1. orthorhombic LuAlB4 (lutetium aluminum boride) (#65), (131) slab: r²SCAN+rVV10 work function 4.3 eV
2. hexagonal LaNi4B (lanthanum nickel boride) (#191), (20-21) slab, spin-restricted: r²SCAN+rVV10 surface energy 2.1 J/m2
3. monoclinic La2Fe2Si2C (#12): r2SCAN volume 18 Å³/atom
4. tetragonal Ti-Ni-Bi compound Ti4NiBi2 (#140): r2SCAN largest atomic moment 0.50 μB, magnetisation 0.00 T, size of the spin polarisation at Fermi level 0.00 %, lead of parallel spins over the best other order -13 meV per magnetic atom
5. tetragonal V-Pd compound VPd (#123): PBEsol bulk modulus 223 GPa
6. monoclinic InSbTe4 (#12): r²SCAN+rVV10 shear modulus 13 GPa, Young's modulus 36 GPa
7. orthorhombic Ca-Pd-Ga compound Ca3Pd2Ga9 (#71), (100) slab: r²SCAN+rVV10 surface energy 1.2 J/m2
8. Zr5Si4 (P41212), (302) surface: r2SCAN work function 3.9 eV
9. tetragonal Ba4ZrO6 (barium zirconium oxide) (#139): r2SCAN density 5.89 g/cm³, energy above competing phases 20 meV/atom, cohesive energy 5.94 eV/atom
10. NaOCN (R3m), (02-21) surface: r2SCAN surface energy 0.3 J/m2
11. rhombohedral Zn8Ga15ZrO32 (zinc gallium zirconium oxide) (#166): r²SCANh energy of formation -2.1 eV/atom
12. As2TeSe2 (P21/m): optB86b-vdW energy of formation -0.1 eV/atom
13. monoclinic ZnSnSbP (#9): the study of doping limits (r²SCAN+rVV10, against HSE06's band edges) n-type doping limit below the conduction-band bottom 0.27 eV, p-type doping limit above the valence-band top -0.31 eV
14. monoclinic CrHf15O32 (chromium hafnium oxide) (#8): HSE06 calculated band gap 2.6 eV
15. D03 TaW3, bromine interstitial defect: r2SCAN (remark: sensitive to the k-mesh) binding energy of one added Br atom -9.87 eV
16. wolframite-type MgMoO4, (11-1) slab: r2SCAN surface energy 0.8 J/m2
17. triclinic Hg3Cd8MnTe12 (mercury cadmium manganese telluride) (#1): r²SCAN+rVV10 volume 34 Å³/atom
18. tetragonal LiIn2PSe2 (#119): HSE06 energy of formation -0.8 eV/atom
19. orthorhombic Pd-Zn-In compound PdZnIn (#62), (112) slab: r2SCAN surface energy 0.9 J/m2
20. monoclinic Ag11ZnV12F72 (silver zinc vanadium fluoride) (#12): r2SCAN (remark: the magnetic order is undecided) largest atomic moment 0.20 μB, magnetisation 0.01 T, size of the spin polarisation at Fermi level 100 %
21. tetragonal Cu2CdSiSe4 (#121): r²SCAN+rVV10 calculated band gap 0.8 eV
22. CeNi2Si2 (I4/mmm), (112) surface: r2SCAN work function 4.0 eV
23. rhombohedral CdAl2O4 (cadmium aluminum oxide) (#148): r2SCAN energy of formation -2.7 eV/atom; vs experiment: CdAl2O4 (phase not stated): formation enthalpy -458.8 kcal/mol, or -2.842 eV/atom (298 K)
24. Ni2Sn (P63/mmc), (11-20) surface, no spin: r2SCAN work function 4.7 eV